First-principles data

Be incorporated on the In sublattice in bixbyite In2O3 [Ia-3, No. 206] (In site with C2 symmetry, -1 charge state, Be off-center, free-carrier scattering neglected) was studied in HSE06 (partly with r²SCAN force constants) + T-matrix and Boltzmann transport (remark: the same calculation in r2SCAN missed its lab check on dopants that give free carriers; the defect's scattering is probably a little low), where its κL at 300 K with 1 × 10¹⁷ defects/cm³ equals 12.8 W/(m·K), its phonon thermal conductivity at 300 K and a defect density of 1 × 10¹⁸ cm⁻³ equals 12.7 W/(m·K), its lattice thermal conductivity κl (300 K, 1e19 defects/cm³) equals 12.5 W/(m·K), its κph (T = 300 K, N_def = 1 × 10²⁰ cm⁻³) equals 10.9 W/(m·K) and its 300 K lattice thermal conductivity at a defect density of 1E21 cm-3 equals 6.64 W/(m·K). Within HSE06 (partly with r²SCAN force constants) + T-matrix and Boltzmann transport, Al incorporated on the Zn sublattice in rhombohedral zinc indium gallium oxide (ZnInGaO4) [R3m, No. 160] (ordered structure, charge state +1, phonon-carrier scattering neglected, directionally averaged) (remark: the same calculation in r2SCAN missed its lab check on dopants that give free carriers; the defect's scattering is probably a little low; the real, disordered material conducts heat much less well) is found to have a κL at 300 K with 1 × 10¹⁷ defects/cm³ of 25.4 W/(m·K), a phonon thermal conductivity at 300 K and a defect density of 1 × 10¹⁸ cm⁻³ of 25.4 W/(m·K), a lattice thermal conductivity κl (300 K, 1e19 defects/cm³) of 25.1 W/(m·K), a κph (T = 300 K, N_def = 1 × 10²⁰ cm⁻³) of 23.1 W/(m·K) and a 300 K lattice thermal conductivity at a defect density of 1E21 cm-3 of 15.9 W/(m·K). Within r²SCAN + T-matrix and Boltzmann transport, Mo at an interstitial site in diamond (C) (neutral charge state, defect density 1×10²⁰ cm⁻³) (remark: this method missed its lab check) is found to have a κL (300 K, boundary MFP 20 nm) of 56.3 W/(m·K), a κL (300 K, boundary MFP 100 nm) of 134 W/(m·K) and a κL (300 K, boundary MFP 1000 nm) of 225 W/(m·K). Within r²SCAN + T-matrix and Boltzmann transport, a vacancy on Hf's site in monoclinic HfO2 [P21/c] (charge -4, no free-carrier scattering, 1e20 defects/cm³, axes a < b < c) (remark: this method missed its lab check on dopants that give free carriers; the defect's scattering is probably a little low; the change in the bonds probably reaches beyond the atoms calculated; the host's anharmonic force constants fit less well than usual; a lower structure may have been missed; this charge state may not be the stable one) is found to have a lattice thermal conductivity κ_lat in the [100] direction at 300 K of 8.30 W/(m·K), a κph (∥ b, T = 300 K) of 9.30 W/(m·K) and a κph (⊥ ab, T = 300 K) of 7.32 W/(m·K). Within HSE06 (partly with r²SCAN force constants) + T-matrix and Boltzmann transport, Be on Si's site in 3C-SiC [F-43m] (charge -2, no free-carrier scattering, 1e20 defects/cm³) (remark: the same calculation in r2SCAN missed its lab check on dopants that give free carriers; the change in the bonds probably reaches beyond the atoms calculated) is found to have a lattice thermal conductivity κL at 300 K in the mass-only approximation for defect scattering of 442 W/(m·K). Within HSE06 (partly with r²SCAN force constants) + T-matrix and Boltzmann transport, Ca incorporated on the Sn sublattice in rutile SnO2 (q = -2, without phonon-carrier scattering, orientational average) (remark: the same calculation in r2SCAN missed its lab check on dopants that give free carriers; the defect's scattering is probably a little low) is found to have a κL at 300 K with 1 × 10¹⁷ defects/cm³ of 47.7 W/(m·K), a phonon thermal conductivity at 300 K and a defect density of 1 × 10¹⁸ cm⁻³ of 47.6 W/(m·K), a lattice thermal conductivity κl (300 K, 1e19 defects/cm³) of 46.4 W/(m·K), a κph (T = 300 K, N_def = 1 × 10²⁰ cm⁻³) of 38.4 W/(m·K) and a 300 K lattice thermal conductivity at a defect density of 1E21 cm-3 of 20.1 W/(m·K). Within PBEsol (partly with r²SCAN force constants) + T-matrix and Boltzmann transport, Sn on Al's site in wurtzite AlN [P63mc] (charge -1, no free-carrier scattering, 1e20 defects/cm³, averaged over directions) (remark: the same calculation in r2SCAN missed its lab check on dopants that give free carriers) is found to have a lattice thermal conductivity κL at 300 K in the mass-only approximation for defect scattering of 130 W/(m·K). Within r²SCAN + T-matrix and Boltzmann transport, F at an interstitial site in zinc-blende BN ([defect] = 1×10²⁰ cm⁻³, q = -1, ignoring scattering from mobile carriers) (remark: this method missed its lab check on dopants that give free carriers; the defect's scattering is probably a little low) is found to have a κL (300 K, boundary MFP 20 nm) of 50.0 W/(m·K), a κL (300 K, boundary MFP 100 nm) of 110 W/(m·K) and a κL (300 K, boundary MFP 1000 nm) of 196 W/(m·K). Zr incorporated on the In sublattice in cubic InP [F-43m, No. 216] ([defect] = 1×10²⁰ cm⁻³, q = +1, ignoring scattering from mobile carriers) was studied in r²SCAN + T-matrix and Boltzmann transport (remark: this method missed its lab check on dopants that give free carriers; the defect's scattering is probably a little low), where its κL (300 K, defect IFC perturbation only) equals 32.2 W/(m·K). Within PBEsol (partly with r²SCAN force constants) + T-matrix and Boltzmann transport, Mo incorporated on the Al sublattice in α-Al2O3 ([defect] = 1×10²⁰ cm⁻³, q = +3, ignoring scattering from mobile carriers) (remark: the same calculation in r2SCAN missed its lab check on dopants that give free carriers; the defect's scattering is probably a little low; may not be converged in the phonon mesh) is found to have a κ_lat perpendicular to c at 300 K of 24.3 W/(m·K) and a phonon thermal conductivity parallel to the c-axis at T = 300 K of 24.5 W/(m·K). Se on As's site in zinc-blende GaAs [F-43m] (charge +1, no free-carrier scattering, 1e20 defects/cm³) was studied in PBEsol (partly with r²SCAN force constants) + T-matrix and Boltzmann transport (remark: the same calculation in r2SCAN missed its lab check on dopants that give free carriers), where its lattice thermal conductivity κL at 300 K in the mass-only approximation for defect scattering equals 35.9 W/(m·K). Within r²SCAN + T-matrix and Boltzmann transport, vanadium incorporated on the Mg sublattice in rock-salt MgO (charge state 0, 3 unpaired spins) (remark: this method missed its lab check; leaves out scattering by the defect's spin or reorientation) is found to have a κL at 300 K with 1 × 10¹⁷ defects/cm³ of 53.8 W/(m·K), a phonon thermal conductivity at 300 K and a defect density of 1 × 10¹⁸ cm⁻³ of 53.7 W/(m·K), a lattice thermal conductivity κl (300 K, 1e19 defects/cm³) of 53.1 W/(m·K), a κph (T = 300 K, N_def = 1 × 10²⁰ cm⁻³) of 48.6 W/(m·K) and a 300 K lattice thermal conductivity at a defect density of 1E21 cm-3 of 32.3 W/(m·K). Mo incorporated on the B sublattice in cubic BAs [F-43m, No. 216] (defect charge +1, spin moment 2 μB, concentration 1·10²⁰ cm⁻³, neglecting scattering by free electrons and holes) was studied in r²SCAN + T-matrix and Boltzmann transport (remark: this method missed its lab check on dopants that give free carriers; leaves out scattering by the defect's spin or reorientation), where its κL (300 K, boundary MFP 20 nm) equals 17.0 W/(m·K), its κL (300 K, boundary MFP 100 nm) equals 39.8 W/(m·K) and its κL (300 K, boundary MFP 1000 nm) equals 67.0 W/(m·K). Se on N's site in wurtzite GaN [P63mc] (charge +1, no free-carrier scattering, 1e20 defects/cm³) was studied in HSE06 (partly with r²SCAN force constants) + T-matrix and Boltzmann transport (remark: the same calculation in r2SCAN missed its lab check on dopants that give free carriers; the defect's scattering is probably a little low), where its κ_lat perpendicular to c at 300 K equals 124 W/(m·K) and its phonon thermal conductivity parallel to the c-axis at T = 300 K equals 122 W/(m·K). Fe incorporated on the Si sublattice in β-Si3N4 (defect conc. 1E20/cm3, q = -2, 4 unpaired e⁻, directional avg., excl. free-carrier scattering) was studied in PBEsol (partly with r²SCAN force constants) + T-matrix and Boltzmann transport (remark: the same calculation in r2SCAN missed its lab check on dopants that give free carriers; leaves out scattering by the defect's spin or reorientation; may not be converged in the phonon mesh; this method makes the pure crystal's conductivity far too high; sensitive to a small gap between the defect's levels), where its lattice thermal conductivity κL at 300 K in the mass-only approximation for defect scattering equals 124 W/(m·K). Within PBEsol (partly with r²SCAN force constants) + T-matrix and Boltzmann transport, Mg incorporated on the In sublattice in hexagonal InN ([defect] = 1×10²⁰ cm⁻³, q = -1, ignoring scattering from mobile carriers) (remark: the same calculation in r2SCAN missed its lab check on dopants that give free carriers; the defect's scattering is probably a little low; the host's gap nearly or wholly closes in this functional) is found to have a κ_lat perpendicular to c at 300 K of 63.6 W/(m·K) and a phonon thermal conductivity parallel to the c-axis at T = 300 K of 67.5 W/(m·K). Within PBEsol (partly with r²SCAN force constants) + T-matrix and Boltzmann transport, As incorporated on the Ga sublattice in α-Ga2O3 (uncharged defects at 1E20/cm3, mean over crystal directions) (remark: the same calculation in r2SCAN missed its lab check; may not be converged in the phonon mesh) is found to have a lattice thermal conductivity κL at 300 K in the mass-only approximation for defect scattering of 15.2 W/(m·K) and a κL (300 K, defect IFC perturbation only) of 14.2 W/(m·K). Ge on In's site in zinc-blende InAs [F-43m] (charge +1, no free-carrier scattering, 1e20 defects/cm³) was studied in r²SCAN + T-matrix and Boltzmann transport (remark: this method missed its lab check on dopants that give free carriers; the defect's scattering is probably a little low; the host's gap nearly or wholly closes in this functional), where its κL (300 K, boundary MFP 20 nm) equals 2.92 W/(m·K), its κL (300 K, boundary MFP 100 nm) equals 6.19 W/(m·K) and its κL (300 K, boundary MFP 1000 nm) equals 12.5 W/(m·K). Within r²SCAN + T-matrix and Boltzmann transport, Zn on Ga's site in zinc-blende GaP [F-43m] (charge -1, no free-carrier scattering, 1e20 defects/cm³) (remark: this method missed its lab check on dopants that give free carriers; the defect's scattering is probably a little low) is found to have a κL (300 K, boundary MFP 20 nm) of 7.70 W/(m·K), a κL (300 K, boundary MFP 100 nm) of 20.6 W/(m·K) and a κL (300 K, boundary MFP 1000 nm) of 52.4 W/(m·K). Within HSE06 (partly with r²SCAN force constants) + T-matrix and Boltzmann transport, Cu at an interstitial site in diamond cubic Si (charge state +1, free-carrier scattering neglected) (remark: the same calculation in r2SCAN missed its lab check on dopants that give free carriers) is found to have a κL at 300 K with 1 × 10¹⁷ defects/cm³ of 173 W/(m·K), a phonon thermal conductivity at 300 K and a defect density of 1 × 10¹⁸ cm⁻³ of 167 W/(m·K), a lattice thermal conductivity κl (300 K, 1e19 defects/cm³) of 145 W/(m·K), a κph (T = 300 K, N_def = 1 × 10²⁰ cm⁻³) of 86.0 W/(m·K) and a 300 K lattice thermal conductivity at a defect density of 1E21 cm-3 of 31.8 W/(m·K). Within PBEsol (partly with r²SCAN force constants) + T-matrix and Boltzmann transport, B incorporated on the Zn sublattice in B4 ZnO (defect charge +1, conc. 1E20 cm-3, w/o free-carrier scattering, directional avg.) (remark: the same calculation in r2SCAN missed its lab check on dopants that give free carriers; the defect's scattering is probably a little low) is found to have a κL (300 K, defect IFC perturbation only) of 36.5 W/(m·K).